PET-MAD-S 1.6+D3(BJ) (machine-learned potential) run on zinc aluminum selenide (ZnAl2Se4) (I-42m, #121) finished: lowest zone-centre optic mode frequency (negative when imaginary) = 91.47 cm-1
r2SCAN meta-GGA run on AsBIn3Sb3 (R3m, #160) finished: lowest zone-centre optic mode frequency (negative when imaginary) = 31.24 cm-1